Calculated properties

[r²SCAN] K2TlGaSe6 (space group Cm) (remark: doubtful: the cell and its end members may not have kept one structure): KTlSe₃–KGaSe₃ mixing energy (Cmc21 endmembers as reference) = 81.48 meV per atom